First-principles data

According to r2SCAN+D3(BJ), MoNb2S8W [P3m1, No. 156] (+2% biaxial strain in the (0001) plane) has an a-axis lattice constant of 3.314 Å, a c lattice constant of 24.32 Å, a volumetric mass density of 5.185 g/cc, a mean NN distance of 2.451 Å, a minimum first-shell coordination distance d_min of Mo of 2.436 Å and a distance from molybdenum to the furthest atom in its first coordination sphere of 2.438 Å. At the DFT-PBEsol level, Co2Ni2Pt [R3m, No. 160] (+2.4% biaxial strain in the (0001) plane) (remark: doubtful) shows an E_strained − E_unstrained of 19.70 meV/atom.